Compound & Symmetry & System & Method & Calculated band gap [eV] & experiment \\
\hline
ordered KTa0.5Nb0.5O3 & Amm2 & (001) biaxial strain, ε = +0.75% & PBEsol & 1.7 & unstrained KTa0.5Nb0.5O3 (alloy): band gap 3.6 eV \\
CuGe4Se2Te3 & Cm & - & LAK & 0.0 & - \\
Ti8CN3 & P2/m & 3 GPa & LAK & 0.0 & - \\
anatase TiO2 & - & 6 GPa & GW (G0W0@PBE) & 3.6 & TiO2 (anatase, I41/amd) at ambient pressure: band gap 3.23 eV \\